Simulation summary

r2SCAN on HSE06 geometries predicts that osmium incorporated on the hafnium sublattice in monoclinic HfO$_{2}$ (charge -1, spin 1/2, about C1 symmetry, nucleus: O with 1 Os at 2.01 Å and 2 Hf at 2.01 to 2.12 Å, 2.01 Å from the atom with the most spin) (remark: in a test radical the isotropic part was over 25% off the all-electron value) has an isotropic ¹⁷O hyperfine constant A$_{iso}$ of -4.62 MHz and an anisotropic ¹⁷O hyperfine coupling constant b (A∥ = a + 2b) of -5.93 MHz.